DFT results

## monoclinic GaN3W (Cc, monoclinic), temperature: 300, grain: 50
DFT-r2SCAN results
Γ_4ph/Γ_total of heat-carrying phonons at 300 K (r2SCAN, BTE): 9 %
cutoff MFP giving half of the total lattice thermal conductivity at 300 K by the BTE with the r2SCAN meta-GGA: 70.1 nm
ratio of polycrystalline to single-crystal lattice thermal conductivity for 50 nm grains at 300 K in r2SCAN: 44 %

## tetragonal B2BaS4 (P4/nbm, tetragonal), temperature: 300
r2SCAN+rVV10 results
Γ_4ph/Γ_total of heat-carrying phonons at 300 K (r2SCAN, BTE): 6 %
cutoff MFP giving half of the total lattice thermal conductivity at 300 K by the BTE with the r2SCAN meta-GGA: 23.0 nm

## orthorhombic niobium oxydiiodide (NbOI2) (Pmn21, orthorhombic), temperature: 300
r2SCAN+D4 results
Γ_4ph/Γ_total of heat-carrying phonons at 300 K (r2SCAN, BTE): 11 %
cutoff MFP giving half of the total lattice thermal conductivity at 300 K by the BTE with the r2SCAN meta-GGA: 41.7 nm

## MgB2C2 (Pbcn), temperature: 300
DFT-r2SCAN results
Γ_4ph/Γ_total of heat-carrying phonons at 300 K (r2SCAN, BTE): 5 %
cutoff MFP giving half of the total lattice thermal conductivity at 300 K by the BTE with the r2SCAN meta-GGA: 17.8 nm

## monoclinic CaCl6Li2Mg (C2/c, monoclinic), temperature: 300
DFT-r2SCAN results
Γ_4ph/Γ_total of heat-carrying phonons at 300 K (r2SCAN, BTE): 17 %
cutoff MFP giving half of the total lattice thermal conductivity at 300 K by the BTE with the r2SCAN meta-GGA: 16.2 nm

## tetragonal Be3Pt2Se5 (I-4m2, tetragonal), temperature: 300
DFT-r2SCAN results
Γ_4ph/Γ_total of heat-carrying phonons at 300 K (r2SCAN, BTE): 6 %
cutoff MFP giving half of the total lattice thermal conductivity at 300 K by the BTE with the r2SCAN meta-GGA: 120.2 nm

## monoclinic CrO6Y2 (C2/c, monoclinic), temperature: 300
DFT-r2SCAN results
Γ_4ph/Γ_total of heat-carrying phonons at 300 K (r2SCAN, BTE): 24 %
cutoff MFP giving half of the total lattice thermal conductivity at 300 K by the BTE with the r2SCAN meta-GGA: 3.6 nm

## Rb3CrN3 (C2/m), temperature: 300
DFT-r2SCAN results
Γ_4ph/Γ_total of heat-carrying phonons at 300 K (r2SCAN, BTE): 15 %
cutoff MFP giving half of the total lattice thermal conductivity at 300 K by the BTE with the r2SCAN meta-GGA: 9.3 nm

## AgGa(SeO3)2 (P-3m1), temperature: 300
DFT-r2SCAN results
Γ_4ph/Γ_total of heat-carrying phonons at 300 K (r2SCAN, BTE): 27 %
cutoff MFP giving half of the total lattice thermal conductivity at 300 K by the BTE with the r2SCAN meta-GGA: 2.1 nm

## tetragonal BrF2IRa2 (P4mm, tetragonal), temperature: 300
DFT-r2SCAN results
Γ_4ph/Γ_total of heat-carrying phonons at 300 K (r2SCAN, BTE): 17 %
cutoff MFP giving half of the total lattice thermal conductivity at 300 K by the BTE with the r2SCAN meta-GGA: 9.3 nm

## hexagonal AsCuSr (P63/mmc, hexagonal), temperature: 300
DFT-r2SCAN results
Γ_4ph/Γ_total of heat-carrying phonons at 300 K (r2SCAN, BTE): 7 %
cutoff MFP giving half of the total lattice thermal conductivity at 300 K by the BTE with the r2SCAN meta-GGA: 26.4 nm

## monoclinic CaCl3Li (C2/m, monoclinic), temperature: 300
DFT-r2SCAN results
Γ_4ph/Γ_total of heat-carrying phonons at 300 K (r2SCAN, BTE): 22 %
cutoff MFP giving half of the total lattice thermal conductivity at 300 K by the BTE with the r2SCAN meta-GGA: 8.8 nm

## MgB8O6 (C2/m), temperature: 300
DFT-r2SCAN results
Γ_4ph/Γ_total of heat-carrying phonons at 300 K (r2SCAN, BTE): 8 %
cutoff MFP giving half of the total lattice thermal conductivity at 300 K by the BTE with the r2SCAN meta-GGA: 50.3 nm

## BeSc2S4 (Fd-3m), temperature: 300, grain: 50
DFT-r2SCAN results
Γ_4ph/Γ_total of heat-carrying phonons at 300 K (r2SCAN, BTE): 5 %
cutoff MFP giving half of the total lattice thermal conductivity at 300 K by the BTE with the r2SCAN meta-GGA: 50.0 nm
ratio of polycrystalline to single-crystal lattice thermal conductivity for 50 nm grains at 300 K in r2SCAN: 48 %

## monoclinic lithium aluminum tetrafluoride (LiAlF4) (C2/c, monoclinic), temperature: 300
DFT-r2SCAN results
Γ_4ph/Γ_total of heat-carrying phonons at 300 K (r2SCAN, BTE): 14 %
cutoff MFP giving half of the total lattice thermal conductivity at 300 K by the BTE with the r2SCAN meta-GGA: 6.9 nm

## monoclinic Ba3Cu8LaP15 (C2/c, monoclinic), temperature: 300
DFT-r2SCAN results
Γ_4ph/Γ_total of heat-carrying phonons at 300 K (r2SCAN, BTE): 4 %
cutoff MFP giving half of the total lattice thermal conductivity at 300 K by the BTE with the r2SCAN meta-GGA: 108.5 nm

## monoclinic LaO6Ra2Ta (C2/m, monoclinic), temperature: 300
DFT-r2SCAN results
Γ_4ph/Γ_total of heat-carrying phonons at 300 K (r2SCAN, BTE): 27 %
cutoff MFP giving half of the total lattice thermal conductivity at 300 K by the BTE with the r2SCAN meta-GGA: 1.2 nm

## Ba2La2MgW2O12 (R-3), temperature: 300
DFT-r2SCAN results
Γ_4ph/Γ_total of heat-carrying phonons at 300 K (r2SCAN, BTE): 8 %
cutoff MFP giving half of the total lattice thermal conductivity at 300 K by the BTE with the r2SCAN meta-GGA: 36.2 nm

## tetragonal CdF4Pd (I4/mcm, tetragonal), temperature: 300
DFT-r2SCAN results
Γ_4ph/Γ_total of heat-carrying phonons at 300 K (r2SCAN, BTE): 8 %
cutoff MFP giving half of the total lattice thermal conductivity at 300 K by the BTE with the r2SCAN meta-GGA: 25.4 nm

## BaVN2 (Cmce)
DFT-r2SCAN results
Γ_4ph/Γ_total of heat-carrying phonons at 300 K (r2SCAN, BTE): 8 %

## hexagonal sodium iodide (NaI) (P63/mmc, hexagonal), temperature: 300
r2SCAN+rVV10 results
Γ_4ph/Γ_total of heat-carrying phonons at 300 K (r2SCAN, BTE): 22 %
cutoff MFP giving half of the total lattice thermal conductivity at 300 K by the BTE with the r2SCAN meta-GGA: 12.5 nm

## Rb2PtP2 (Cmcm), temperature: 300
DFT-r2SCAN results
Γ_4ph/Γ_total of heat-carrying phonons at 300 K (r2SCAN, BTE): 22 %
cutoff MFP giving half of the total lattice thermal conductivity at 300 K by the BTE with the r2SCAN meta-GGA: 6.1 nm

## orthorhombic AgK3O2 (Ibam, orthorhombic), temperature: 300
DFT-r2SCAN results
Γ_4ph/Γ_total of heat-carrying phonons at 300 K (r2SCAN, BTE): 13 %
cutoff MFP giving half of the total lattice thermal conductivity at 300 K by the BTE with the r2SCAN meta-GGA: 6.8 nm

## trigonal GeI2La2Pt (P3m1, trigonal), temperature: 300
r2SCAN+D4 results
Γ_4ph/Γ_total of heat-carrying phonons at 300 K (r2SCAN, BTE): 7 %
cutoff MFP giving half of the total lattice thermal conductivity at 300 K by the BTE with the r2SCAN meta-GGA: 37.6 nm

## AlTaO4 (P2/c), temperature: 300, grain: 20
DFT-r2SCAN results
Γ_4ph/Γ_total of heat-carrying phonons at 300 K (r2SCAN, BTE): 3 %
cutoff MFP giving half of the total lattice thermal conductivity at 300 K by the BTE with the r2SCAN meta-GGA: 48.5 nm

## K4ZnP2 (R-3m)
r2SCAN+rVV10 results
Γ_4ph/Γ_total of heat-carrying phonons at 300 K (r2SCAN, BTE): 9 %
LTC in the direction of easiest heat flow at 300 K from the phonon Boltzmann equation at the r2SCAN level: 1.69 W/m·K

## rhombohedral lithium bismuthate (LiBiO3) (R3c, rhombohedral), temperature: 300
DFT-r2SCAN results
Γ_4ph/Γ_total of heat-carrying phonons at 300 K (r2SCAN, BTE): 7 %
cutoff MFP giving half of the total lattice thermal conductivity at 300 K by the BTE with the r2SCAN meta-GGA: 42.3 nm